Computed values

| Formula | Space group | Case | Functional | Calculated smallest direct gap [eV] |
|---|---|---|---|---|
| Ge₄PbSi₁₀Sn | Amm2, orthorhombic | -0.75% biaxial strain in the (010) plane | r2SCANh | 0.987 |